Simulation summary

Compound, Space group, System, Method, Remark, Result, experiment
Sc2CdN, P63/mmc, -, r2SCAN, -, G 45 GPa; Young's modulus (Y) 117 GPa, -
Hf2Ni, I4/mcm, -, LDA, -, net spin moment 0.00 Bohr magnetons per atom, -
HfGe11N16, Pm, (10-1) slab, r2SCAN, may be polar, E_surf 1.72 J/m^2, -
Sr2Zr7O16, R-3, -, r2SCANh, -, E_form -3.72 eV per atom, -
B2 CoAl, Pm-3m, (110) slab, RPBE, -, Ead of C using RPBE 2.02 eV, -
Pt5Sn2, P4/mmm, -, r2SCAN, -, average volume per atom 17.6 Å³ per atom, -
Al72PoO71N24, Cm, -, r2SCAN, -, calculated density 3.89 g cm⁻³; energy above the convex hull of competing phases 114 meV per atom; cohesive energy Ec 6.12 eV per atom, -
Ti5VIr6, Immm, (001) slab, r2SCAN, -, E_surf 2.72 J/m^2, -
Cu3Au-type PtCu3, -, -, r2SCAN, -, G 61 GPa; Young's modulus (Y) 166 GPa, -
BaMnCuAs2, I-4m2, -, r2SCAN, -, E_form -0.80 eV per atom, -
chalcopyrite CuGaTe2, I-42d, -, PBEsol, -, compression modulus 56 GPa, bulk modulus = 44 GPa (chalcopyrite)
Zr5Co4Ni, P4/mmm, -, r2SCAN, -, net spin moment 0.00 Bohr magnetons per atom, -
MgZr2, R-3m, (10-11) slab, r2SCAN+rVV10, -, electron work function 3.83 eV, -
Mn2Sn3O8, C2/m, -, r2SCAN+U, -, average volume per atom 13.0 Å³ per atom, -
Mn3GaVSe8, R3m, -, r2SCAN, -, compression modulus 49 GPa, -
HfTeSe4, P2/m, -, HSE06+D3, -, theoretical minimum vertical gap between the valence and conduction bands 1.06 eV; theoretical band gap with SOC 0.95 eV; calculated density 6.89 g cm⁻³; energy above the convex hull of competing phases 71 meV per atom, -
Sc2TiO5, Cmc21, -, r2SCAN, -, theoretical VBM–CBM gap 3.72 eV, -
SnSiO3, P2/c, -, r2SCAN+rVV10, -, compression modulus 49 GPa, -
CuBeGaTe3, Cm, "(010) surface, slab: large", the study of adsorption in HSE06+D4 (starting from r2SCAN's structures), at this coverage, energy change on hydrogen adsorption using the HSE06 hybrid functional with Grimme's D4 dispersion 0.72 eV, -
Mg4Zn11BeS16, I-42m, (100) slab, r2SCAN, -, E_surf 0.93 J/m^2, -
Nb5Ge3B, P63/mcm, (10-10) slab, RPBE, -, Ead of O using RPBE -1.534 eV, -
AgCdVO4, Pnma, -, r2SCAN, -, E_form -1.76 eV per atom, -
Cu2O(SeO3), P21/c, -, r2SCAN, -, G 30 GPa; Young's modulus (Y) 76 GPa, -
GdNi4B, P6/mmm, (0001) slab, r2SCAN, -, E_surf 1.98 J/m^2, -